According to r2SCAN+rVV10, PuI2Br [Immm, No. 71] has an absolute local spin moment on Pu including SOC of 4.66 Bohr magnetons and a spin contribution to the total magnetic moment with SOC of 4.86 μB per formula unit.

According to DFT (r2SCAN), IrNi2Sr [R3m, No. 160] has an absolute local spin moment on Ni including SOC of 0.34 Bohr magnetons, an absolute local spin moment on Ir including SOC of 0.31 Bohr magnetons and a spin contribution to the total magnetic moment with SOC of 0.89 μB per formula unit.

According to DFT (r2SCAN), RuTlCs2OF5 [I4mm, No. 107] has an absolute local spin moment on Ru including SOC of 0.90 Bohr magnetons and an absolute local spin moment on O including SOC of 0.42 Bohr magnetons.

At the DFT (r2SCAN) level, AmB4O8 [C2/c, No. 15] shows an absolute local spin moment on Am including SOC of 4.64 Bohr magnetons and a spin contribution to the total magnetic moment with SOC of 4.86 μB per formula unit.

According to r2SCAN+U, Cr2Ti3SnP6O24 [P1, No. 1] has an absolute local spin moment on Cr including SOC of 3.23 Bohr magnetons.

At the r2SCAN+U level, WV2SnO8 [Cmmm, No. 65] shows an absolute local spin moment on V including SOC of 1.51 Bohr magnetons.

At the r2SCAN+U level, Rb3PuF7 [Cm] shows an absolute local spin moment on Pu including SOC of 3.39 Bohr magnetons and a spin contribution to the total magnetic moment with SOC of 3.85 μB per formula unit.

At the DFT (r2SCAN) level, Cr2TeSe2 [Immm, No. 71] shows an absolute local spin moment on Cr including SOC of 3.06 Bohr magnetons, an absolute local spin moment on Te including SOC of 0.16 Bohr magnetons, an absolute local spin moment on Se including SOC of 0.20 Bohr magnetons and a spin contribution to the total magnetic moment with SOC of 6.02 μB per formula unit.

At the DFT (r2SCAN) level, IrInCaO6 [P-31c, No. 163] shows an absolute local spin moment on Ir including SOC of 0.68 Bohr magnetons and a spin contribution to the total magnetic moment with SOC of 1.79 μB per formula unit.

According to r2SCAN+rVV10, NpY2Cs2S6 [C2/m, No. 12] has an absolute local spin moment on Np including SOC of 2.78 Bohr magnetons.

According to DFT (r2SCAN), Zn3AuZr2 [Fmmm, No. 69] has an absolute local spin moment on Zr including SOC of 0.25 Bohr magnetons.

At the r2SCAN+rVV10 level, PuKRb2Cl6 [P2_1/c, No. 14] shows an absolute local spin moment on Pu including SOC of 4.55 Bohr magnetons and a spin contribution to the total magnetic moment with SOC of 4.86 μB per formula unit.

At the DFT (r2SCAN) level, Re2Ba3LiO9 [P-3m1, No. 164] shows an absolute local spin moment on Re including SOC of 0.33 Bohr magnetons.

According to r2SCAN+rVV10, NpLiBr4 [Imma, No. 74] has an absolute local spin moment on Np including SOC of 3.61 Bohr magnetons.

At the r2SCAN+rVV10 level, CsMnSb [P4/nmm] shows an absolute local spin moment on Mn including SOC of 4.28 Bohr magnetons.

At the r2SCAN+rVV10 level, Pa2BrCl8 [C2/m, No. 12] shows an absolute local spin moment on Pa including SOC of 0.33 Bohr magnetons and a spin contribution to the total magnetic moment with SOC of 0.79 μB per formula unit.